Computed values

otherwise clean Ge(001) surface in its 2×1 reconstruction under −3.0% in-plane strain, reaction Cl* + H* → HCl(g) (recombinative desorption) at neighbouring atoms of two dimers in one row (Ge-Cl and Ge-H), A = 2.41 nm² per surface cell by rev-vdW-DF2//r²SCAN+rVV10 (remark: not checked against measurements; a state with two lone dangling bonds may have a lower, spin-polarized form) → reaction energy (to the separated products) 1.39 eV, reaction energy (to the adsorbed products, before desorption) 1.06 eV, desorption energy of the gaseous product 0.34 eV
Mo_5 on Si(111):CH3, one CH3 per outermost Si atom, most stable configuration found, no reaction with the surface by rev-vdW-DF2 (remark: the same calculation in r2SCAN+rVV10 missed its lab check; an atom lies within the surface; may include a change of the surface itself; includes the cost of raising sunken adatoms to the surface; rests on an intact structure that is metastable against reacting with the surface) → energy to detach one atom as an isolated adatom 2.27 eV
Al(CH3CH(CH2)CH3)2Br adsorbed on Al-terminated Al3Ti(110) by rev-vdW-DF2 (remark: this method missed its lab check; some starts fell apart, so it may be short-lived) → adsorption energy (negative if bound) -1.41 eV, formation energy (against Al(s), HBr(g), CH4(g) and H2(g)) 2.59 eV
C (Fd-3m), vanadium (V, which isn't a vacancy) on C's site, in its lowest form at each charge by DD-r²SCAN → isotropic principal value of the elastic dipole (positive if it expands the crystal) (charge -1, Fermi level at the valence band top) 33.4 eV
transfer of one hydrogen atom from CH3CH(CH3)OH* to the surface, leaving CH3CH(CH2)OH*, on Ru(0001) initially covered with 1.9 EtCp groups/nm², in-plane cell area 1.59 nm² by harmonic transition-state theory on r²SCAN+rVV10//rev-vdW-DF2 (remark: the same calculation in rev-vdW-DF2 missed its lab check on clean surfaces' barriers; may be too fast, as any rise to the separated fragments isn't counted) → log10 of the forward rate constant in s⁻¹ (200 °C) 4.7, log10 of the forward rate constant in s⁻¹ (300 °C) 6.0, log10 of the forward rate constant in s⁻¹ (400 °C) 6.9
aqueous [CrO3(O2)]²⁻, tetrahedral, singlet, ligand bound by 1 O; ligand, in any protonation state: peroxide by ωB97M-V/SMD//B3LYP-D4 with 12 explicit outer waters → total intrinsic atomic orbital charge on the outer waters -0.50 e
amorphous In-Ga mixed oxide with a molar In-to-Ga ratio of 1:2, O atom (bonded to 3 Ga; 2.87 Å from the defect) (the higher in coupling of 2 such) at an O vacancy (charge 0; the missing O was bonded to 2 In and 1 Ga; nearest metals Ga at 1.6 Å, In at 1.9 Å, In at 2.4 Å, Ga at 3.0 Å and Ga at 3.4 Å) by HSE06 on r²SCAN geometries (remark: such values missed their lab check; a learned potential made the glass) → quadrupole coupling C_Q of ¹⁷O 6.54 MHz
zinc blende aluminum arsenide (#216), vanadium dopant on an Al site, neutral charge state, spin magnetic moment 2 μB by PBEsol (partly with r²SCAN force constants) + T-matrix and Boltzmann transport (remark: the same calculation in r2SCAN missed its lab check; leaves out scattering by the defect's spin or reorientation) → lattice thermal conductivity at 300 K (1e17 defects/cm³) 70.5 W/(m K), lattice thermal conductivity at 300 K (1e18 defects/cm³) 70.0 W/(m K), lattice thermal conductivity at 300 K (1e19 defects/cm³) 65.6 W/(m K), lattice thermal conductivity at 300 K (1e20 defects/cm³) 44.8 W/(m K), lattice thermal conductivity at 300 K (1e21 defects/cm³) 18.8 W/(m K)
gas-phase dissociation nOctSH → CH2CH2CH2CH2CH2CH2SH + C2H5, parent molecule: 1-octanethiol by CCSD(T)//ωB97X-D3(BJ) (remark: not checked against measurements) → bond dissociation energy at 0 K 3.75 eV
gas-phase reaction Cu(iPr-amd) → CuH + CH3CH(CH3)NC(CH3)NC(CH3)CH3, iPr-amd: N,N'-diisopropylacetamidinate by CCSD(T)//PBE0-D3(BJ) (remark: not checked against measurements) → reaction enthalpy at 298 K 149.2 kJ/mol
gas-phase ion-pair formation e⁻ + Zr(NMe2)2(OH) → Zr(NMe2)2⁺ + OH⁻ + e⁻ by ωB97M-V//ωB97X-D3(BJ) (remark: not checked against measurements) → thermochemical threshold energy at 0 K 9.37 eV
InGaZnO4 (P2/m), Mg on Zn's site next to Si on Ga's site, Ga and Zn ordered in rows, charge +1 by r2SCAN (remark: such values missed their lab check, which had only other elements) → initial-state Zn 2p binding-energy shift from the perfect crystal (one atom 2.8 Å from the defect's centre) 0.47 eV, initial-state Ga 2p binding-energy shift from the perfect crystal (one atom 2.8 Å from the defect's centre) 0.51 eV, initial-state Ga 2p binding-energy shift from the perfect crystal (one atom 3.6 Å from the defect's centre) 0.42 eV, initial-state Ga 2p binding-energy shift from the perfect crystal (one atom 4.3 Å from the defect's centre) 0.51 eV, initial-state Zn 2p binding-energy shift from the perfect crystal (one atom 4.4 Å from the defect's centre) 0.31 eV
w-aluminum nitride, Cd_Al center, Δμi = 0 for all elements, relative to the elemental phases by rev-vdW-DF2 with HSE06 band edges (remark: not converged with the cell's size; not checked against measurements) → formation energy with Fermi level in mid gap 4.85 eV, most stable charge with Fermi level in mid gap -1 e
surface-hydroxylated m-HfO2(-111) (2.3 OH_t and 2.3 OH_br per nm²), surface Hf atom (bonded to 6 O, and to N of the adsorbate; 1.8 Å below the adsorbate-free surface's top heavy atom; one of 2 alike) beside the adsorbed product of the step O-H* + Mo(NtBu)2(NMe2)2 → O-Mo(NtBu)2(NMe2)* + HNMe2, areal coverage of 0.76 per square nanometer by r²SCAN+rVV10 (remark: the product may have lower forms) → shortest bond length Hf-O 2.06 Å, longest bond length Hf-O 2.29 Å, bond length Hf-N (to the adsorbate) 2.48 Å
amorphous In-Ga-Zn oxide (In:Ga:Zn = 5:1:6), In atom (bonded to 6 O at 2.19 to 2.42 Å), defect-free, quenched sample 3 by HSE06 on r²SCAN geometries (remark: such values missed their lab check, which had only other elements; a learned potential made the glass) → quadrupole coupling C_Q of ¹¹⁵In 114 MHz
monoclinic zirconium dioxide, Os_Zr center, total magnetic moment 2 μB for q = 0 and 1 μB for q = -1 by HISS (remark: such values missed their lab check) → emission width at 0 K (electron capture at charge 0) 0.56 eV
the reaction cyclo[CCCHCHCH]* → CCHCHCHC* on Ru/Si-terminated CsCl-type RuSi(110) by rev-vdW-DF2 (remark: this method missed its lab check) → activation barrier from the adsorbed reactant 0.85 eV
gas-phase reaction BiH2(CF3) → BiH2 + CF3 by r²SCAN-D4//PBE0-D3(BJ) (remark: not checked against measurements) → bond dissociation enthalpy at 298 K 187.5 kJ/mol
bare (110) face of NiAl, O atom (bonded to C, and to Al of the surface; one of 2 alike) of intact adsorbed CO2, areal coverage of 1.08 per square nanometer by r²SCAN ΔSCF on r²SCAN+rVV10 geometries (remark: its lab check passed, but had no case like this; at best metastable, as a reacted form is lower) → core-level O 1s binding energy (from the Fermi level, calibrated to one measured line) 531.06 eV
rutile stannic oxide, C_O center, charge +2, atom: Sn with 5 O at 2.00 to 2.08 Å, 2.2 Å from the defect by r2SCAN (remark: the vacancy's electrons may be shared out unevenly) → Bader charge of Sn (ground state) 2.42 e, change in the Bader charge of Sn (from the perfect crystal) -0.16 e
amorphous TiO2, reaction Ti-O + NH3 → Ti-NH2 + H-O of one molecule with one Ti-O bond, at one 1.92 Å bond picked as typical, with the attacked Ti bonded to 6 O, and the leaving O to 3 Ti at angles of 97° and 155° to the bond by r²SCAN on r²SCAN+rVV10 geometries (remark: the same calculation in r2SCAN+rVV10 missed its lab check on reaction energies; a learned potential made the glass; other bonds change too; the search is unsure in glasses with a metal; the attacked bond doesn't fully break) → reaction energy (from the free gas and the empty glass, negative if favourable) 1.48 eV
ZrO2 (polar orthorhombic Pca2₁) doped with Sc on 6.25% of the cation sublattice and charge-balanced by vacancies on 1.56% of O sites, zero stress, one Zr30Sc2O63 SQS supercell, coherent switching path through the t-phase by PBEsol (remark: the same calculation in r2SCAN+rVV10 missed its lab check; real films switch at far lower fields) → intrinsic coercive field from the path's steepest slope (forward) 8.4 MV/cm, intrinsic coercive field from the path's steepest slope (backward) 7.8 MV/cm
aqueous conversion of [Cd(C3H4N2)(H2O)5]²⁺ (octahedral, singlet, ligand bound by 1 ring N, protonated at ring N) to [Cd(C3H4N2)(H2O)4]²⁺ (trigonal bipyramidal, singlet, ligand bound by 1 ring N, protonated at ring N), balanced by liquid water; ligand, in any protonation state: imidazole by r²SCAN-D4/SMD//B3LYP-D4 with no outer waters (remark: not checked against measurements) → standard Gibbs energy change at 25 °C 15.6 kJ/mol
GeSi3 (P-4m2), Cr on Ge's site, an ordered alloy, with the pure elements as reservoirs by rev-vdW-DF2 with HSE06 band edges (remark: not checked against measurements) → formation energy with Fermi level in mid gap 2.33 eV, most stable charge with Fermi level in mid gap 0.00 e
the gas-phase reaction Mo(NMe2)5 → Mo(NMe2)4 + NMe2 by a collision-limit estimate on ωB97M-V//PBE0-D3(BJ) (remark: not checked against measurements) → log10 of an upper bound on the high-pressure rate constant in s⁻¹ (200 °C) 8.1, log10 of an upper bound on the high-pressure rate constant in s⁻¹ (300 °C) 10.0, log10 of an upper bound on the high-pressure rate constant in s⁻¹ (400 °C) 11.4
antipolar orthorhombic (Pbca) ZrO2 with Ce on 6.25% of the cation sites, clamped to the polar phase's (111) plane at +2% biaxial strain, in its own lowest orientation, one quasi-random Zr30Ce2O64 cell by HSE06 on r²SCAN+rVV10 geometries (remark: not checked against measurements) → energy relative to the polar Pca21 film 5.9 meV per formula unit
fcc Al(111)/TiN(111)/fcc Al(111) junction with 7 atomic layers of Ti-terminated rock-salt TiN, listed from the bottom up, strained by up to 3.7%, close-packed rows parallel, the two leads twinned by r2SCAN (remark: this method missed its lab check; an idealized interface) → work of adhesion (between the TiN and the upper Al) 4.18 J/m²
SiFI(ads) on Si-terminated TiSi2(111), C54 phase by rev-vdW-DF2 (remark: this method missed its lab check; some starts fell apart, so it may be short-lived) → formation energy (against HF(g), SiH4(g), HI(g) and H2(g)) -2.48 eV
beta-PbLi by PBEsol (remark: not checked against measurements; the lattice has imaginary phonons at 295 K in one or more functionals) → squared Drude plasma energy 86.9 eV²
niobium monocarbide (NbC) (#225), (111) surface plane, 15.5 Å thick slab, stepped cut, 6.34 × 6.34 Å surface cell, γ = 60° by r2SCAN → work function (the lower of its 2 distinct values) 2.03 eV, work function (the higher of its 2 distinct values) 4.81 eV
reaction [Cu(H2O)6]²⁺ + N2H4 ⇌ [Cu(N2H4)(H2O)5]²⁺ + H2O in aqueous solution, ligand, in any protonation state: hydrazine by r²SCAN-D4/SMD//B3LYP-D4 with 12 explicit outer waters (remark: the same calculation in ωB97M-V/SMD missed its lab check; the method's mean absolute error on like measurements is 1.9 log units) → log10 of the binding constant at 25 °C 5.7
polar orthorhombic (Pca21) ZrO2 with Ge on 6.25% of the cation sites, (001) film at -3% biaxial strain, one quasi-random Zr30Ge2O64 cell, single domain, axis 1 the long one and 3 along the polarization as counted from fluorite by r²SCAN+rVV10 (remark: not checked against measurements) → elastic constant C44 89 GPa, elastic constant C55 93 GPa, elastic constant C66 141 GPa